compound; system; theory; remark; ZPE correction to Ea [eV]
otherwise adsorbate-free Si(001)-2×1 at −3.0% in-plane strain; "reaction SiH2Cl* → SiHCl* + H* (decomposition of an adsorbed fragment; the group's H moves to a surface Si atom that is two bonds from its site, and its Si atom bonds to a surface Si atom that is two bonds from its site) at the two atoms of one dimer (Si-SiH2Cl and Si-Cl), 2.22 nm² surface cell"; r2SCAN+rVV10; the saddle may be that of another motion; -0.04